CaY2O4 in Cmcm by DSH → theoretical largest spacing between adjacent energy levels near the Fermi level 6.196 eV, theoretical occupied-unoccupied gap 6.196 eV
LaSc2Rh9 in C2/m, Ni substitutional on Rh (12-fold site), 1 in every 27 substituted by optB88-vdW → near-Fermi-level density of states (DOS, window half-width ≈ 0.4 eV) 0.996 states/eV per atom
La2Co2Si in R-3m, Mn substitutional on Co, 1 in every 14 substituted by LDA → near-Fermi-level density of states (DOS, window half-width ≈ 0.4 eV) 1.141 states/eV per atom, near-E_F spin polarization -3.07 %, net μ_spin per cell 2.585 μ_B, maximum atom-resolved spin moment 2.734 μ_B
In3Ga2AsSb4 in Cm, (010) surface, 6.7 Å film by GGA-PBEsol → electron affinity 4.56 eV
HfAuAg in I4mm, neutral Ag vacancy, relative to the pure elements, supercell of 27 atoms by PET-OMat-S (machine-learned potential) → energy of formation 1.06 eV
Au4Cu4Ge in I4/mmm by GGA-PBEsol → near-Fermi-level density of states (DOS, window half-width ≈ 0.4 eV) 0.312 states/eV per atom
In3Al2N3P2 in Cm, Zn substitutional on In (site 2 of 3), 1 in every 9 substituted by r2SCAN+SOC (remark: doubtful: it includes the strain energy of another functional's geometry) → substitution energy E_sub 0.18 eV
Pd3NiSi4 in Pm, neutral Ni-on-Pd antisite (site 3 of 3), 32-atom cell by r²SCAN → average outward displacement of the defect's nearest neighbors -0.057 Å, largest displacement of a host atom 0.114 Å
Sc3RuGa2Al3 in P-62m, (10-10) surface, 22.9 Å film by r²SCAN → surface energy σ 1.68 J/m²
Al3As2Sb in P1, Sn substitutional on Al (site 4 of 6), 1 in every 12 substituted by GGA-PBEsol → substitution energy E_sub 1.15 eV
BaTeSe2 in P4mm, Bi substitutional on Se, 3.12% Bi doping by GGA-PBEsol (remark: doubtful) → near-Fermi-level density of states (DOS, window half-width ≈ 0.4 eV) 0.226 states/eV per atom
BaNiGe2 in R-3m by GGA-PBEsol (remark: without LO-TO splitting) → top zone-centre optical mode 218 cm^-1